* reaction Ru(tmm)(CO)3* → Ru(CH2C(CH)CH2)(CO)3* + H* on Ru(0001) precovered with 7.5 NH per nm², 1.59 nm² cell, tmm: trimethylenemethane: r2SCAN+rVV10//rev-vdW-DF2 (remark: the same calculation in rev-vdW-DF2 missed its lab check on clean surfaces' barriers) activation barrier relative to the adsorbed reactant 0.47 eV, ETS relative to the gas-phase reactant -2.85 eV, ETS(covered) − ETS(clean), both relative to the gas phase 0.77 eV